compound, space group, case, theory, remark, result
Sc4Ag2ZnGa, R-3m, "(11-20) surface, 9.5 Å film", HISS, doubtful: it includes the strain energy of another functional's geometry, surface energy per unit area 1.4 J m⁻²
(11-20) CsReCl6 surface, R-3, film thickness 14.0 Å, DFT-HSE06, doubtful, calculated band-gap energy 1.0 eV
Ga3Al5P8, Amm2, "O dopant on a P site (site 5 of 6), 1 of 16 replaced", DFT-r2SCAN, -, lattice constant a 3.844 Å; lattice parameter b 7.687 Å; cell length c 21.58 Å; average distance from the dopant site to its 4 nearest neighbors 2.139 Å; relative change in volume per atom -2.555 %
(0001) AsTe2 surface, P-3m1, film thickness 10.9 Å, DFT-PBEsol, -, surface energy per unit area 0.4 J m⁻²
Pd2NiAu, P4/mmm, "Ag dopant on an Au site, Ag doping level: 12.5%", DFT-PBEsol, -, DOS within ~0.4 eV of E_F 1.126 states/eV per atom; spin polarisation in the vicinity of the Fermi level -48.99 %; total spin moment m_s of the cell 10.3 μB; max. atomic spin moment m_s 0.855 μB
NaMnO4, P21/c, "neutral Mn vacancy, 24-atom cell, from the pure elements", DFT-HSE06, doubtful: it includes the strain energy of another functional's geometry, formation energy 3.8 eV
Sr2CuO3, Immm, "Br dopant on an O site (next to 1 Cu), 1 of 15 replaced", MACE-MPA-0 (machine-learned potential), -, ΔE_sub 2.5 eV
ScAlN2, C2/m, "Si dopant on an Al site (site 3 of 3), 1 of 8 replaced", LAK, doubtful: it includes the strain energy of another functional's geometry, ΔE_sub 2.6 eV
Hf2Ti2VN5, R-3m, "neutral vacant Ti site, supercell size: 40 atoms, reference: pure elements", DFT-r2SCAN, doubtful, formation energy 2.7 eV
La2SbBr2, P-3m1, -, r2SCAN+D3(BJ), -, calculated band-gap energy 0.0 eV
Pd2AuBi4, R-3m, "neutral Pd-on-Au antisite, 28-atom supercell", rev-vdW-DF2, -, DOS within ~0.4 eV of E_F 0.456 states/eV per atom
CaSn2S3, I4/mmm, -, DFT-r2SCAN, -, lattice constant a 4.086 Å; cell length c 17.42 Å
Ti3GaN2, P63/mmc, "neutral B at an interstitial site, 48-atom supercell", DFT-r2SCAN, -, largest atomic shift in the host crystal 0.470 Å
ZrSn4S4Se6, P3m1, "neutral vacant S site (site 3 of 4), supercell size: 45 atoms, reference: pure elements", DFT (LDA), doubtful: it includes the strain energy of another functional's geometry, formation energy 1.5 eV
ScFeGe, P4/nmm, -, DFT-r2SCAN, -, lattice constant a 3.808 Å; cell length c 6.875 Å
(001) δ-NbNi3 surface, -, film thickness 4.5 Å, SevenNet-l3i5 (machine-learned potential), -, surface energy per unit area 1.4 J m⁻²
BiSbS3, C2/m, "two-dimensional (2D) nanosheet, 2 monolayers", rev-vdW-DF2, -, cleavage energy 0.3 J m⁻²
RuPtNi2Al4, P4mm, -, DFT-r2SCAN, -, lattice constant a 3.006 Å; cell length c 11.34 Å; crystallographic density D_x 8.449 g/cm³; mean nearest-neighbor separation 2.529 Å; separation of the closest pair of atoms 2.500 Å
(101) NbNi2Zn3 surface, P4/mmm, film thickness 10.9 Å, PET-OMat-S (machine-learned potential), -, surface energy per unit area 1.8 J m⁻²
Sc3Au2Cu, P-3m1, "Hf dopant on a Sc site (next to 4 Au and 4 Cu), Hf doping level: 16.7%", rSCAN, -, DOS within ~0.4 eV of E_F 0.741 states/eV per atom
Mg2Pb5Se7, P-1, "neutral vacant Se site (site 1 of 4), supercell size: 28 atoms, reference: pure elements", optB88-vdW, doubtful: it includes the strain energy of another functional's geometry, formation energy 2.6 eV
MgCdZn2Te4, P3m1, -, DFT-HSE06, -, lattice constant a 4.460 Å; cell length c 14.74 Å; crystallographic density D_x 5.086 g/cm³; mean nearest-neighbor separation 2.718 Å; separation of the closest pair of atoms 2.666 Å
Hf2GeSb, P63/mmc, "neutral Sb-on-Ge antisite, 32-atom supercell", optB88-vdW, -, DOS within ~0.4 eV of E_F 0.454 states/eV per atom
Zr3B4, Immm, "neutral H at an interstitial site, 35-atom supercell", HSE03, -, DOS within ~0.4 eV of E_F 0.314 states/eV per atom
Zn2SnAs3, Cc, -, DFT (LDA), -, DOS within ~0.4 eV of E_F 0.390 states/eV per atom
CdZn5S3Se3, R3, "neutral vacant S site (site 3 of 3), 24-atom supercell", DFT-HSE06, -, calculated maximum bandgap in the neighbourhood of the Fermi energy 2.084 eV; calculated E_LUMO − E_HOMO 2.084 eV
NiZn5, Amm2, -, DFT-PBEsol, -, B_0 120 GPa
GeAs2Te4, R-3m, "Ru dopant on a Ge site, 1 of 4 replaced", TPSSh, doubtful, calculated maximum bandgap in the neighbourhood of the Fermi energy 0.565 eV; calculated E_LUMO − E_HOMO 0.565 eV
AgZn2GaO4, I-42m, "Ca dopant on an Ag site, 1 of 4 replaced", DFT-r2SCAN, -, ΔE_sub -4.7 eV
(001) NbWMo surface, C2/m, film thickness 9.0 Å, DFT-PBEsol, -, DOS within ~0.2 eV of E_F 0.836 states/eV per atom
ZnTiF6, Fm-3m, "neutral interstitial Ti, 32-atom supercell", DFT-PBEsol, -, total spin moment m_s of the cell 4 μB; max. atomic spin moment m_s 1.611 μB
Ni4Cu5, I4/mmm, "(101) surface, 9.5 Å film", DFT-PBEsol, -, magnetization M 0.1 Bohr magnetons per atom